Simulation summary

We ran ωB97X-D3(BJ) on the gas-phase abstraction Ru(C2H5)Cp(CO)2 + F → Ru(CH3CH)Cp(CO)2 + HF and found that its Hirshfeld charge on the Ru in the first product is 0.33 e, its F-H distance (new bond in the second product) is 0.93 Å, its F-H Mayer bond order (new bond in the second product) is 0.97 and its Hirshfeld charge on the F in the second product is -0.22 e.